Computed values

gaseous Fe(acac)3⁺, triplet, cation of: tris(acetylacetonato)iron / B2GP-PLYP-D3(BJ)//ωB97X-D3(BJ) (remark: the quintet is spin-contaminated, so the true gap may differ much; a ground state's spin is unsure) / E_el(quintet) − E_el(triplet): 0.15 eV